First-principles data

compound; case; method; remark; result
(100)-oriented Si0.5Ge0.5 with a bare surface (tilted dimers, p(2×2) superstructure); "C atom (in CH3AlCl; bonded to 3 H and Al) of reacted AlMe2Cl (split into CH3AlCl (on Ge and Si) and CH3 (on Si)), coverage 0.82 per nm²"; PBEsol ΔSCF on r2SCAN+rVV10 geometries; "not checked against measurements; one random arrangement of the alloy; other products may be lower"; C 1s core-level shift with respect to C bound to 3 H and Al in gaseous dimethylaluminum chloride -1.15 eV
amorphous SiO2 surface at a coverage of 4.1 OH per nm²; "C atom (in a molecule with no bond to the surface; bonded to H, 2 C and Hf; one of 8 alike) of intact adsorbed Hf(MeCp)2Me(OMe), coverage 0.69 per nm²"; HSE06 ΔSCF on r2SCAN+rVV10 geometries; "not checked against measurements; one small patch, and a learned potential made the glass; the surface is metastable, as it has a lower form"; core-level C 1s binding-energy shift (relative to C bonded to H, 2 C and Hf in gaseous Hf(MeCp)2Me(OMe), a mean over 8 such atoms) 0.20 eV
amorphous Al2O3 surface at a coverage of 7.2 OH per nm²; "C atom (bonded to 3 H and C; one of 8 alike) of intact adsorbed Hf(OiPr)4, coverage 0.45 per nm²"; r2SCAN ΔSCF on r2SCAN+rVV10 geometries; "not checked against measurements; one small patch, and a learned potential made the glass; the surface is metastable, as it has a lower form"; "core-level C 1s binding-energy shift (relative to C bonded to 3 H and C in gaseous Hf(OiPr)4) -0.73 eV; initial-state part of the C 1s shift (relative to C bonded to 3 H and C in gaseous Hf(OiPr)4) 0.06 eV; final-state (screening) part of the C 1s shift (relative to C bonded to 3 H and C in gaseous Hf(OiPr)4) -0.79 eV"
HfO2(001) (monoclinic, aminated, 3.8 bridging NH2 + 3.8 bridging OH per nm²); "C atom (in C5HF6O2; bonded to 3 F and C; one of 2 alike) of reacted hexafluoroacetylacetone (enol) (split into C5HF6O2 (on Hf) and H (on O)), coverage 0.95 per nm²"; HSE06 ΔSCF on r2SCAN+rVV10 geometries; "not checked against measurements; the surface is metastable, as it has a lower form; other products may be lower; less sure, as electrons probably drifted into a level that the hole pulls down"; core-level C 1s binding-energy shift relative to C bonded to 3 F and C in gaseous Hhfac, a mean over 2 such atoms -2.09 eV
hydroxylated m-ZrO2(001) at a bridging OH coverage of 7.5 nm⁻²; "C atom (in C3H9Si; bonded to 3 H and Si; one of 3 alike) of the adsorbed product of the step O-H* + SiMe3(NMe2) → O-SiMe3* + HNMe2, coverage 0.93 per nm²"; PBEsol ΔSCF on r2SCAN+rVV10 geometries; "not checked against measurements; the product may have lower forms"; ΔBE(C 1s) vs. C bonded to 3 H and 1 Si in Me3SiNMe2(g) -0.81 eV
4H-carborundum; interstitial Ir atom (Ir_i), 4H polytype, charge +3, atom: C with 4 Si at 1.92 to 2.02 Å and 1 Ir at 2.21 Å, 2.2 Å from the defect; r2SCAN ΔSCF; such values missed their lab check; "C 1s binding energy shift with respect to the corresponding site in the pristine bulk 2.19 eV; C 1s core-level binding energy shift relative to the average over C sites in the perfect crystal 2.21 eV; initial-state term of ΔE_B(C 1s) (defective minus perfect crystal, same site) 2.48 eV; core-hole screening component of the carbon 1s XPS chemical shift vs. the same crystallographic site in the defect-free crystal -0.29 eV"
4H-SiC(1-100) with an overlayer of SiO2; "added C atom (bonded to 3 C at 1.48 to 1.56 Å; 1.0 Å into the 4H-SiC from the interface) at interstitial C (charge -1; spin moment 1 μB; 0.9 Å into the 4H-SiC from the interface) in a stack"; HSE06 ΔSCF; "atoms' shifts narrowly missed their lab check; one small model of the interface; the mean of any spin-split line; includes a wider rearrangement of the stack; atoms move off their sites; includes a move of the unpaired electrons, which photoemission may not show"; C 1s XPS peak shift toward higher binding energy relative to the mean line inside defect-free 4H-SiC 0.66 eV
bare Mo(110); "C atom (bonded to 2 H and 2 C; C-C 1.53 to 1.54 Å) of intact adsorbed BuPO3H2, coverage 0.65 per nm²"; PBEsol ΔSCF on r2SCAN+rVV10 geometries; not checked against measurements; core-level C 1s binding-energy shift (relative to C bonded to 2 H and 2 C in gaseous BuPO3H2, 1.52 and 1.53 Å from its heavy neighbours, after adding the adsorbate-free surface's work function) -0.31 eV
bare β-Si3N4 (0001) surface; "C atom (in C6H17N2Si; bonded to 3 H and N; C-N 1.49 Å) of reacted SiMe2(NMe2)2 (split into C6H17N2Si (on N and Si) and H (on N)), coverage 0.67 per nm²"; HSE06 ΔSCF on r2SCAN+rVV10 geometries; "not checked against measurements; the surface is metastable, as it has a lower form; other products may be lower"; ΔBE(C 1s) relative to C bonded to 3 H and 1 N in Me2Si(NMe2)2(g) -0.37 eV
bare (111) slab of bixbyite-phase In2O3; C atom (bonded to H and 2 C) of intact adsorbed hexafluoroacetylacetone (enol), coverage 0.56 per nm²; r2SCAN ΔSCF on r2SCAN+rVV10 geometries; not checked against measurements; "C 1s binding energy shift vs. C bound to H and 2 C in gaseous hexafluoroacetylacetone -2.40 eV; initial-state part of the C 1s shift (relative to C bonded to H and 2 C in gaseous Hhfac) -0.96 eV; final-state (screening) part of the C 1s shift (relative to C bonded to H and 2 C in gaseous Hhfac) -1.44 eV"
hydroxylated wurtzite ZnO(0001), with 5.6 bridging OH per nm²; C atom (bonded to O and Mo, and to O of the surface) of intact adsorbed Mo(CO)6, coverage 0.92 per nm²; PBEsol ΔSCF on r2SCAN+rVV10 geometries; "not checked against measurements; the slab has an unscreened polarization field; a bond of the surface opens; less sure, as electrons probably drifted into a level that the hole pulls down"; C 1s CLS relative to the C bonded to O and Mo in gas-phase molybdenum hexacarbonyl -3.62 eV
Ru(0001) with 1 ML of H in fcc sites; "C atom (in a molecule with no bond to the surface; bonded to 3 H and C; one of 3 alike) of intact adsorbed GaEt3, coverage 0.99 per nm²"; RPBE ΔSCF on r2SCAN+rVV10 geometries; not checked against measurements; ΔBE (C 1s, adsorbate-free surface WF added) vs. C bonded to 3 H and C in TEGa gas -1.49 eV
Pt(111), with a quarter layer of O in fcc hollows (2×2); "C atom (in C9H9O3Ru; bonded to 2 H and C, and to Pt of the surface) of the adsorbed product of the step Ru(dmbd)(CO)3 → C9H9O3Ru* + H* (Ru(dmbd)(CO)3 dissociates at a C-H bond of one of the diene's methyls; dmbd = 2,3-dimethylbutadiene), coverage 0.94 per nm²"; PBEsol ΔSCF on r2SCAN+rVV10 geometries; "not checked against measurements; the program warned about the relaxation's electronic state; the product may have lower forms"; core-level C 1s binding-energy shift (relative to C bonded to 2 H, C and Ru in gaseous Ru(dmbd)(CO)3, after adding the adsorbate-free surface's work function) -0.76 eV
structurally distorted (100)-oriented cubic TaN with a bare surface; "C atom (bonded to H, 2 C and Ru; one of 6 alike) of intact adsorbed Ru(EtCp)2, coverage 0.65 per nm²"; RPBE ΔSCF on r2SCAN+rVV10 geometries; "not checked against measurements; the thin slab distorts; the surface is metastable, as it has a lower form; a lower magnetic state wasn't used; partly dissociated, with a bond stretched by over 18%; the slab is probably too thin, so it may be 0.4 eV off; a bond of the surface opens; a charge-transfer final state, so the main line may lie higher"; core-level C 1s binding-energy shift (relative to C bonded to H, 2 C and Ru in gaseous Ru(EtCp)2, a mean over 6 such atoms, after adding the adsorbate-free surface's work function) -2.00 eV
pristine GaAs (110) facet; C atom (bonded to O, and to Ga of the surface) of intact adsorbed CO, coverage 0.74 per nm²; PBEsol ΔSCF on r2SCAN+rVV10 geometries; "not checked against measurements; less sure, as electrons probably drifted into a level that the hole pulls down"; C 1s core-level shift (CLS) from the line of C bound to O in gas-phase CO -4.38 eV
bare amorphous InGaZnO4; "C atom (bonded to 3 H and C; one of 2 alike) of intact adsorbed iPrOH, coverage 0.86 per nm²"; HSE06 ΔSCF on r2SCAN+rVV10 geometries; "not checked against measurements; one small patch, and a learned potential made the glass"; core-level C 1s binding-energy shift relative to C bonded to 3 H and C in gaseous iPrOH, a mean over 2 such atoms 0.04 eV
AlN(10-10), with one OH on each top Al and one H on each top N; "C atom (bonded to 3 H and Ga; one of 3 alike) of intact adsorbed GaMe3, coverage 1.08 per nm²"; r2SCAN ΔSCF on r2SCAN+rVV10 geometries; "not checked against measurements; the surface is metastable, as it has a lower form"; "C 1s core-level shift (CLS) referenced to C with 3 H and one Ga as bonded neighbors in the free TMGa molecule -1.66 eV; initial-state C 1s CLS vs. C bonded to 3 H and Ga in gas-phase GaMe3 -0.62 eV; ΔE_FS(C 1s) vs. C(3 H, Ga) in GaMe3(g) -1.04 eV"
bare β-Ga2O3 (010) surface; "C atom (in C4H10AlO; bonded to 3 H and C; 2.6 Å above the adsorbate-free surface's top heavy atom) of reacted AlMe2(OiPr) (split into C4H10AlO (on Ga and O) and CH3 (on Ga)), coverage 0.73 per nm²"; PBEsol ΔSCF on r2SCAN+rVV10 geometries; "not checked against measurements; the surface is metastable, as it has a lower form; other products may be lower"; C 1s ΔBE relative to C bound to 3 H and C in gas-phase DMAI -0.02 eV
clean Ir(111) surface; "C atom (in C4H10AlO; bonded to 3 H and Al) of the adsorbed product of the step AlMe2(OiPr) → AlMe(OiPr)* + Me*, coverage 0.98 per nm²"; PBEsol ΔSCF on r2SCAN+rVV10 geometries; "not checked against measurements; the product may have lower forms"; ΔBE (C 1s, adsorbate-free surface WF added) vs. C bonded to 3 H and Al in the gas-phase DMAI monomer, AlMe2(OiPr) -0.88 eV
clean Cu(111) surface; "C atom (bonded to 3 H and C; one of 2 alike) of intact adsorbed acetylacetone (enol), coverage 1.14 per nm²"; r2SCAN ΔSCF on r2SCAN+rVV10 geometries; not checked against measurements; "core-level C 1s binding-energy shift (relative to C bonded to 3 H and C in gaseous Hacac, a mean over 2 such atoms, after adding the adsorbate-free surface's work function) -1.19 eV; initial-state part of the C 1s shift (relative to C bonded to 3 H and C in gaseous Hacac, a mean over 2 such atoms, after adding the adsorbate-free surface's work function) 0.97 eV; final-state (screening) part of the C 1s shift (relative to C bonded to 3 H and C in gaseous Hacac, a mean over 2 such atoms, after adding the adsorbate-free surface's work function) -2.16 eV"
Br-terminated Si(100)-(2×1) (one Br per dimer atom); "C atom (in CH3; bonded to 3 H, and to Si of the surface) of reacted AlMe2Cl (split into CH3AlBrCl (with Br from the slab, with no bond to the surface) and CH3 (on Si)), coverage 0.85 per nm²"; PBEsol ΔSCF on r2SCAN+rVV10 geometries; "not checked against measurements; other products may be lower"; C 1s core-level shift with respect to C bound to 3 H and Al in gaseous dimethylaluminum chloride -1.39 eV